Computed values

According to DFT (r2SCAN), a Ga atom (bonded to 4 O; 3.06 Å from the defect) at interstitial H (charge -1; as H on metal; nearest metals Ga at 1.5 Å, Ga at 2.4 Å, Ga at 2.6 Å, Ga at 3.0 Å and Ga at 3.1 Å) in a-GaZnO (Ga:Zn = 5:1) (remark: such values missed their lab check; a learned potential made the glass; usually not the lowest form at this charge) has a ⁷¹Ga quadrupolar coupling constant C_Q of -18.7 MHz and a quadrupolar asymmetry of 0.75.
According to LAK on r²SCAN geometries, a Ga atom (bonded to 4 O; 3.74 Å from the defect) at interstitial H (charge -1; as H on metal; nearest metals Ga at 1.7 Å, Zn at 1.8 Å, Ga at 2.2 Å, Zn at 3.0 Å and Ga at 3.1 Å) in a-GaZnO (Ga:Zn = 2:1) (remark: such values missed their lab check; a learned potential made the glass; usually not the lowest form at this charge) has a ⁷¹Ga quadrupolar coupling constant C_Q of 13.2 MHz.